Computed values

At the DSH+SOC level, Bi₂S₂BrI (Pmm2) (on the lattice of Lu2S2BrI) shows a computed energy gap of 1.36 eV.